Crystal, Space group, Case, Functional, Remark, Result
"AlN(0001), with three F for every four top Al atoms", -, "etch step *AlF + *N + HF(g) + H2O(g) → *AlF-F + *N-H + H2O(g) (HF splitting its H-F bond over AlF and N, with H2O as the proton's relay), at a site with one N that starts bonded to Al at 1.91, Al at 1.93, Al at 1.94 and Al at 1.95 Å, 1.00 nm² cell", rev-vdW-DF2//r2SCAN+rVV10, not checked against measurements; other bonds change too; the polar slab has an unscreened field, ΔE on going from isolated reactants to isolated products at the preferred site among those tested -0.84 eV
bare Ru(0001), -, "surface Ru atom (bonded to 9 Ru, and to N of the adsorbate; 0.1 Å above the adsorbate-free surface's top heavy atom; one of 2 alike) beside the adsorbed product of the step NH2* → NH* + H* (earlier: NH2 is adsorbed alone), coverage 0.99 per nm²", PBEsol ΔSCF on r2SCAN+rVV10 geometries, the product may have lower forms, BE(Ru 3d5/2) relative to the Fermi edge with single-line experimental calibration 279.91 eV; E_B(Ru 3d5/2) − E_B(substrate Ru 3d5/2) -0.08 eV
pristine W(110), -, "reaction Hf(NMe2)4 → Hf(NMe2)3* + NMe2* (Hf(NMe2)4 = tetrakis(dimethylamido)hafnium) at a full inhibitor layer of butyl(dimethylamino)dimethylsilane (bound by SiMe2(nBu)(NMe2) → SiC8H20N* + ½ H2; 2.0 per nm²), 1.48 nm² cell", rev-vdW-DF2//r2SCAN+rVV10, not checked against measurements, "apparent activation energy relative to the separated reactants 1.98 eV; E_a from the adsorbed state 2.79 eV; E_TS(inhibited) − E_TS(uninhibited), each at its best site 4.98 eV"
hydrogenated amorphous silicon carbide (SiC:H) with 42% H (modelled as Si40C44H60), -, "one CO2 molecule, at one cell's lowest site, centred 2.15 Å from the nearest atom of the undisturbed glass, closest contact O to H 2.11 Å", PBE0-D3(BJ) on r2SCAN+rVV10 geometries, "not checked against measurements; the glass is a bond-switching model; for the intact gas, which may also react with the glass", "solution energy E_sol (gas-phase reference, negative = bound) 0.13 eV"
zinc-blende GaAs, -, "interstitial H atom complexed with Si at the Ga position (Hᵢ–Si_Ga), charge 0, atom: As with 1 Si at 2.39 Å and 3 Ga at 2.46 to 2.47 Å, 2.4 Å from the defect", r2SCAN ΔSCF, such values missed their lab check; one k-point can split like atoms by about 0.3 eV, "ΔBE(As 3d) vs. defect-free bulk 0.14 eV; As 3d BE shift due to initial-state effects, relative to the perfect lattice 0.15 eV; screening contribution to the As 3d binding-energy shift with respect to the pristine crystal -0.01 eV"
diamond cubic Si, Fd-3m, "interstitial N next to interstitial O, charge 0, spin 1/2, about Cs symmetry, nucleus: Si with 4 Si at 2.34 to 2.36 Å, 3.78 Å from the atom with the most spin, mean of 2 alike", HSE06, this charge is never the stable one, net spin within the atom's Voronoi cell 0.031 electrons; s-orbital spin population in the atom's PAW sphere 0.003 electrons; p-orbital spin population in the atom's PAW sphere 0.010 electrons; integrated d spin density inside the atomic PAW sphere 0.001 electrons
isolated neutral Ca–Ca atom pair, -, "lowest electronic state found, head-on collision, by centre-of-mass energy", scalar-relativistic CCSD(T), not checked against measurements, distance of closest approach r_0 at E = 3 eV 2.423 Å; distance of closest approach r_0 at E = 30 eV 1.347 Å; distance of closest approach r_0 at E = 100 eV 0.982 Å; distance of closest approach r_0 at E = 300 eV 0.726 Å; distance of closest approach r_0 at E = 1000 eV 0.4784 Å; distance of closest approach r_0 at E = 3000 eV 0.3125 Å
interstitial H in amorphous In-Ga-Zn oxide (In:Ga:Zn = 3:1:2), -, "mean over sites, Fermi level at the conduction band minimum, against ½H2", DD-PBE0, "a learned potential made the glass; not checked against measurements; some of its traps are shallow in r2SCAN, and may ionise in a larger cell", energy of formation for charge state -1 0.55 eV
aqueous [Ru(NO3)(H2O)5]²⁺, -, "octahedral, doublet, ligand bound by 1 O; ligand, in any protonation state: nitrate", B3LYP-D4/C-PCM with no outer waters, -, Ru–O(ligand) bond length 2.000 Å; shortest ruthenium–water bond length 2.030 Å; maximum Ru–O(water) bond length 2.095 Å
Au, Fm3̄m, Ga substituting for Au at an intrinsic stacking fault (ISF) on (111), r2SCAN (VASP), -, Bader charge of Ga at the site nearest the fault plane 0.7 e; minimum Ga–Au separation for the site nearest the fault plane 2.888 Å; distance of the Ga atom from its nominal position when occupying the site nearest the fault plane 0.02 Å; Bader charge of Ga far from the fault 0.7 e; minimum Ga–Au distance far from the fault plane 2.888 Å; off-site shift Δr(Ga) at a site remote from the fault 0.00 Å
amorphous oxide with a metal composition of In:Ga:Zn = 1:2:1, -, "O atom (neighbours Ga at 1.87 Å (which has 5 O), Zn at 1.97 Å (3 O), Zn at 2.04 Å (4 O), In at 2.40 Å (6 O); 2.4 Å from the defect) at an O vacancy (charge 0; the missing O was bonded to 1 Ga and 3 Zn; nearest metals Zn at 1.5 Å, Zn at 1.6 Å, Zn at 1.6 Å, Ga at 2.7 Å and In at 3.5 Å)", r2SCAN ΔSCF, not checked against measurements; a learned potential made the glass, O 1s core-level binding energy shift relative to the O average in the defect-free film -0.53 eV
InGaZnO4, P2/m, "Zn on Ga's site next to Zn on Ga's site, Ga and Zn ordered in rows, charge -1, spin 1/2, about Cs symmetry, nucleus: Zn with 4 O at 1.96 to 2.04 Å, part of the defect, 2.04 Å from the atom with the most spin, mean of 2 alike", DD-PBE0 on HSE06 geometries, -, C_Q(⁶⁷Zn) 13.6 MHz; net spin within the atom's Voronoi cell -0.003 electrons
a-Al₂O₃ (7.2 OH/nm²), -, "Ge2H6 adsorbed, 1.11 nm² cell", r2SCAN+rVV10, includes a surface proton's move; one patch of a glass that a learned potential made; the slab has a lower form, change in the cell's dipole moment on adsorption (positive if its positive end points outward) -0.03 e Å; ZPE correction to E_ads 0.05 eV
amorphous Si₃N₄ with surface densities of 4.3 NH₂ and 4.3 NH per nm², -, "(cyclopentadienyl)trimethoxohafnium adsorbed on a full inhibitor layer of acetic acid (bound by AcOH + NH2* → C2H3O2* + NH3; 4.3 per nm²), less one molecule per cell,, 1.16 nm² cell", rev-vdW-DF2//r2SCAN+rVV10, not checked against measurements; one patch of a glass that a learned potential made; the slab has a lower form, molecular adsorption energy (negative if bound) -0.86 eV
NH₂NH(ads) on PhEt/Mo(110) (PhEt coverage 1.1 nm⁻²), -, "1.75 nm² cell, PhEt: ethylbenzene", r2SCAN+rVV10//rev-vdW-DF2, the same calculation in rev-vdW-DF2 missed its lab check on clean surfaces, formation energy ΔE_f with respect to gaseous NH₃ and H₂ -0.21 eV
"Ga–Rh pair (neutral atoms, isolated)", -, "lowest electronic state found, relative to the separate atoms", scalar-relativistic CCSD(T), not checked against measurements, two-body interaction energy at 1.4 Å separation 20.41 eV; two-body interaction energy at 1.5 Å separation 11.23 eV; two-body interaction energy at 1.6 Å separation 5.455 eV; two-body interaction energy at 1.8 Å separation -0.356 eV; two-body interaction energy at 2 Å separation -2.347 eV
aqueous cleavage of the Si-B bond of SiH2(OH)-BH3⁻ (a cluster model of boron-doped silicon) by OH⁻, -, "3 further explicit waters, etchant at 1 mol/L, direct path with no adduct", ωB97M-V/C-PCM//B3LYP-D4, this method missed its lab check; continuum solvation is poor at so high a charge, "ΔG of the reactant complex vs. separated reactants (25 °C) 25.6 kJ mol⁻¹; free energy of activation for step 1 (hydrogen transfer) relative to the separate reactants at 25 °C 164.3 kJ mol⁻¹; ΔG (separated reactants → intermediate, bond uncleaved, T = 25 °C) 77.7 kJ mol⁻¹; Gibbs energy of the second transition state relative to the separated reactants (Si-O forms, Si-B breaks and H transfer, 25 °C) 90.2 kJ/mol; ΔG(separated reactants → product complex) at 25 °C -97.4 kJ mol⁻¹"
an isolated pair of neutral K and Nb atoms, -, "lowest electronic state found, spin-unrestricted", scalar-relativistic ωB97M-V, unlike r2SCAN's, net number of unpaired electrons at 2.4 Å 4; net number of unpaired electrons at 2.6 Å 4
cleavage of the V–O bond by H₃PO₄ in water for the VO(OH)₂-OVO(OH)₂ cluster model of V₂O₅, -, "3 further explicit waters, etchant at 1 mol/L, a path on which the metal first binds the new group", ωB97M-V/SMD//B3LYP-D4, "this method missed its lab check; the change with temperature is unreliable; the metal has fewer neighbors than in many solids, so may react far more easily than its film; the metal may hold too few waters; ωB97M-V's barriers on metals are below measured ones; forms with a further bridge, which can be much lower, were left out", largest free energy barrier at 80 °C measured from the reactants or any preceding minimum 62.2 kJ mol⁻¹; log10 of the per-bond transition state theory rate in s⁻¹ at 80 °C in 1 M etchant 3.7; largest free energy barrier at 160 °C measured from the reactants or any preceding minimum 81.2 kJ mol⁻¹; log10 of the per-bond transition state theory rate in s⁻¹ at 160 °C in 1 M etchant 3.2
gas-phase reaction Pd(allyl)(hfac) → Pd(hfac) + allyl, -, hfac: hexafluoroacetylacetonato, PBE0-D3(BJ), not checked against measurements, "bond strength as the dissociation enthalpy at T = 298 K 282.0 kJ mol⁻¹; ΔrS(298 K, 1 bar) 197 J/(mol K)"
densified amorphous SiO₂ network, -, "one NH3 molecule, at one cell's lowest site, centred 2.07 Å from the nearest atom of the undisturbed glass, closest contact H to O 1.91 Å, at rest", r2SCAN+rVV10, the glass is a bond-switching model, 7th highest guest harmonic frequency in the frozen-host approximation 870 cm-1; 8th highest guest harmonic frequency in the frozen-host approximation 840 cm-1; 9th highest guest harmonic frequency in the frozen-host approximation 490 cm-1; 10th highest guest harmonic frequency in the frozen-host approximation 330 cm-1; 11th highest guest harmonic frequency in the frozen-host approximation 300 cm-1; 12th highest guest harmonic frequency in the frozen-host approximation 190 cm-1
free-standing (111) slab of nonpolar orthorhombic (Pbcn) Hf₀.₅Zr₀.₅O₂ with 5 cation layers, -, "indexed on a 4.9 × 5.7 × 5.2 Å cell, Hf and Zr in alternate planes, with 2 H2O taken up on each face per 48 Å² cell", r2SCAN+rVV10, not checked against measurements, longitudinal surface stress along the 7.18 Å edge of the surface cell (negative if compressive) 1.40 N/m; surface stress σ_s perpendicular to the 7.18 Å cell vector (negative if compressive) 0.64 N/m; magnitude of the shear component of the surface stress along the 7.18 Å axis 0.70 N/m
the aqueous cleavage of the Si-O bond of Si(OSiH3)2(OH)-OSiH3 (a cluster model of SiO2) by H2F3⁻, -, "3 further explicit waters, etchant at 1 mol/L, associative path", ωB97M-V/C-PCM//B3LYP-D4, this method missed its lab check, largest free energy barrier at 25 °C measured from the reactants or any preceding minimum 53.2 kJ mol⁻¹; log10 of the per-bond transition state theory rate in s⁻¹ at 25 °C in 1 M etchant 3.5
single Sb_Al defect in the first atomic layer of IrAl(110) (Al/Ir termination), -, -, rev-vdW-DF2, -, Δz of Sb from the topmost clean-surface atoms (positive outward) 0.69 Å; deviation of the antimony atom from the regular lattice position 0.69 Å; nearest Sb–Ir separation 2.74 Å; nearest Sb–Al separation 3.17 Å; Bader charge of the antimony atom 0.44 e; largest host-lattice atomic displacement u_max 0.10 Å
gas-phase dissociation ZnH(OiPr) → ZnH + OiPr, -, -, ωB97M-V//ωB97X-D3(BJ), not checked against measurements, bond dissociation energy at 0 K 3.77 eV
"the aqueous conversion of [Cu(C6H4O2)(H2O)2] (distorted tetrahedral, doublet, ligand bound by 2 phenolic O) to [Cu(C6H5O2)(OH)(H2O)] (square planar, doublet, ligand bound by 1 phenolic O and 1 phenolic OH, protonated at coordinated phenolic O)", -, "balanced by liquid water; ligand, in any protonation state: catecholate", PBE0-D3(BJ)/SMD//B3LYP-D4 with no outer waters, "not checked against measurements; a ligand is largely a radical, so the oxidation state is only formal", standard-state Gibbs free energy change (25 °C) 8.3 kJ mol⁻¹
"initially bare RuO₂(110), after replacing 0.9 O per nm² by 2 Cl each", -, 1.18 nm² cell, RPBE//r2SCAN+rVV10, its electronic state is in doubt, surface work function 5.80 eV; change in work function from the unmodified surface 0.44 eV
a-HfO₂ (6.7 OH/nm²), -, "reaction O-H* + Ru(EtCp)2 → O-Ru(EtCp)* + EtCpH (Ru(EtCp)2 = bis(ethylcyclopentadienyl)ruthenium) at a full inhibitor layer of ethanol (bound by EtOH + OH* → C2H5O* + H2O; 5.9 per nm²), 1.19 nm² cell, gas at 10 Pa", transition-state theory on ωB97M-V//r2SCAN+rVV10, "not checked against measurements; from a constrained structure, not a true saddle; one patch of a glass that a learned potential made; the final products' energy is unknown; with estimated vibrations", "log10 of the site-normalised net rate (s⁻¹) at 150 °C, parallel reactions not considered -75.3; log10 of the site-normalised net rate (s⁻¹) at 250 °C, parallel reactions not considered -61.2; log10 of the site-normalised net rate (s⁻¹) at 350 °C, parallel reactions not considered -51.7"
gaseous BMe3(NH3), -, name: amminetrimethylboron, ωB97M-V//ωB97X-D3(BJ), -, C 2p character of the orbital vacated on vertical ionization 63 %; B 2p character of the orbital vacated on vertical ionization 16 %; H 1s character of the orbital vacated on vertical ionization 15 %; rms radius of the orbital vacated by ionization without geometry relaxation 1.8 Å
bare Rh(111) surface, -, "C atom (bonded to 2 C and N, and to Rh of the surface) of intact adsorbed aniline, coverage 1.01 per nm²", PBEsol ΔSCF on r2SCAN+rVV10 geometries, not checked against measurements, "core-level C 1s binding-energy shift (relative to C bonded to N and 2 C in gaseous aniline, after adding the adsorbate-free surface's work function) -0.31 eV"
4H-SiC, P63mc, "Li on Si's site, 4H polytype, quasi-cubic (k) Si site, charge -3, no free-carrier scattering, 1e20 defects/cm³, averaged over directions", PBEsol (partly with r2SCAN force constants) + T-matrix and Boltzmann transport, the same calculation in r2SCAN missed its lab check on dopants that give free carriers; the defect's scattering is probably a little low, phonon thermal conductivity at 300 K with mean free paths limited to 20 nm by boundary scattering 26.2 W/(m K); phonon thermal conductivity at 300 K with mean free paths limited to 100 nm by boundary scattering 61.8 W/(m K); phonon thermal conductivity at 300 K with mean free paths limited to 1000 nm by boundary scattering 135 W/(m K)
Ruddlesden-Popper Sr4Ti3O10 with 4 Ca for Sr in 2 formula units, -, "lowest arrangement found, stress-free, space group Aea2, the ideal Ruddlesden-Popper cell's axes a ≤ b", PBEsol, the same calculation in PBEsol on the r2SCAN+rVV10 structure missed its lab check; the Ruddlesden-Popper cell can't hold tilts that may lower it, high-frequency dielectric constant along a 5.63; optical dielectric constant along the b axis 5.63; optical permittivity ε_∞ along c 5.49